Calculated properties

(01-15) ordered Zr0.75Ti0.25N surface (R-3m) | r²SCAN | surface energy 1.89 J m-2